At the PBE level, delta′-LiAl3 (space group Pm-3m) shows a ΔHf of -0.10 eV atom⁻¹.

According to r2SCAN, C11b Hf2Cu has a ΔHf of -0.15 eV atom⁻¹.

At the r2SCAN level, MnRhIr (space group P4/mmm) shows a ΔHf of -0.30 eV atom⁻¹.

According to PBE, monoclinic BiCrO3 has a ΔHf of -1.54 eV atom⁻¹.

According to r²SCAN+rVV10, KNaAs2Te2O12 (space group P2) has a ΔHf of -1.44 eV atom⁻¹.

According to PBE, CaZrNi2Sb2 (space group P-4m2) has a ΔHf of -0.73 eV atom⁻¹.

According to r2SCAN, NaLaNbMoO6 (space group P21) has a ΔHf of -2.80 eV atom⁻¹.

According to r2SCAN, VCr4Al2C3 (space group R-3m) has a ΔHf of -0.19 eV atom⁻¹.

At the r²SCAN+rVV10 level, AgBi2AuS4 (space group C2/c) shows a ΔHf of -0.29 eV atom⁻¹.

At the r²SCAN+rVV10 level, CdSiP2 chalcopyrite shows a ΔHf of -0.28 eV atom⁻¹. When CdSiP2 (I-42d) is measured, the formation enthalpy is -108.8 kJ/mol.

At the PBE level, NaBF4 (space group F-43m) shows a ΔHf of -2.83 eV atom⁻¹. Experimentally, NaBF4 (Cmcm) has a formation enthalpy of -1844.7 kJ/mol (298 K).

According to r²SCAN+U, LiNiFeV2O8 (space group Cm) has a ΔHf of -2.09 eV atom⁻¹.